First-principles data

At the r2SCAN+rVV10 level, La4Sb2AsN2 (space group C2/m) shows an unscreened free-electron (Drude) plasma energy of 1.81 eV, a minimum unscreened plasma energy over polarizations of 0.70 eV, an energy of the lowest-lying plasmon of 12.19 eV, a solar absorptance of an opaque sample of 71 %, a luminous transmittance T_lum for a 10 nm thin film of 60 % and a width of the energy range where the principal components of Re ε differ in sign of 0.51 eV.
According to r2SCAN meta-GGA, Na8SnSi6O18 (space group R-3m) has a calculated direct band gap of 4.95 eV and a calculated band gap with SOC of 4.87 eV.
According to r2SCAN+U, TaFeBa2O6 (space group Fm-3m, no. 225) has an average electron effective mass of 3.10 m_e.
According to r2SCAN meta-GGA, SnPdRuMn (space group I-4m2, no. 119) has a ΔE_f of -0.34 eV atom⁻¹.
According to r2SCAN meta-GGA, MnHfB4 (space group P6/mmm, no. 191) has a R(450 nm) of 46 %, a R(550 nm) of 52 %, a R(633 nm) of 51 % and a R(650 nm) of 51 %.
According to r2SCAN + SOC, PtSrBr6 (space group C2/c, no. 15) has an E_g (r2SCAN+SOC) of 1.57 eV.
According to r2SCAN meta-GGA, ordered SrGa1.5Al0.5 (space group P-6m2, no. 187) has a calculated band gap of 0.00 eV.
According to r2SCAN+U, PuSrCs2O4 (space group P2/m, no. 10) has a NN Pu–O separation of 2.18 angstrom, a NN Sr–O separation of 2.53 angstrom and a NN Cs–O separation of 3.01 angstrom.